Crystal, Space group, Method, Result
AsIn₂P, P4̄m2, DFT (LDA), energy of formation 0.06 eV/atom
GaIn₃S₆, R3, PET-OMAD-S+D3(BJ) (machine-learned potential), lowest optical phonon at the zone centre (negative if imaginary) 62.73 cm⁻¹